Within GGA-PBEsol, SrBa2Br5Cl in Cm is found to have a bulk modulus of 30 GPa.